DFT results

With rev-vdW-DF2, we obtain for the band of the bend of OH bonded to Si (the highest in wavenumber of 3 such; one mode per cell) at the reacting site before the step O-H* + SiH3(NiPr2) → O-SiH3* + HNiPr2 on amorphous SiO2 surface carrying 4.1 × 10¹⁴ OH/cm² (1.5 nm² cell) (remark: not checked against measurements; one small patch, and a learned potential made the glass) an IR band intensity per simulation cell (electric field along the surface normal) of 14 km/mol.